First-principles data

(1,3-cyclohexadiene)(methylcyclopentadienyl)iridium adsorbed on bare Ir(111), coverage 0.98 per nm², intact by r2SCAN+rVV10 (remark: partly dissociated, with a bond stretched by over 18%) => deformation energy of the adsorbate 6.30 eV, interaction energy of the deformed adsorbate and surface -10.43 eV